* ordered Ge0.25Si0.75O2 [C2], (001) biaxial strain, ε = +1.6%: DFT-PBEsol longest distance from Ge to its first shell of neighbours 1.744 Å, strain normal to the (001) plane 0.239 %
* antifluorite K2Se [Fm-3m], (001) biaxial strain, ε = -1.5%: DFT-PBEsol (remark: doubtful) hole mass (harmonic mean over directions) 2.603 m_e
* ordered TiSi0.5Ge0.5 [Pmmm], external pressure of 15 GPa: DFT-PBE longest distance from Si to its first shell of neighbours 2.802 Å, change in volume -9.796 %
* TaC [Fm-3m], keeping the ZrC lattice: DFT-PBE density of states within about 0.2 eV of the Fermi level 0.373 states/eV per atom, mean Fermi velocity 8.494 10⁵ m/s
* 2H-Si0.5Ge0.5, (0001) biaxial strain, ε = -0.8%: DFT-PBEsol lowest optical phonon at the zone centre (negative if imaginary) 69.33 cm⁻¹
* tetragonal HfO2: DFT-PBE elastic constant C11 364.9 GPa, elastic constant C12 230.5 GPa, elastic constant C13 56.90 GPa, elastic constant C33 277.1 GPa, elastic constant C44 6.59 GPa
* NbRuN2 [P3m1]: DFT-PBE volume 13 Å³ per atom
* AlNiAg [R3m]: DFT-PBE density of states within about 0.2 eV of the Fermi level 0.502 states/eV per atom, mean Fermi velocity 5.081 10⁵ m/s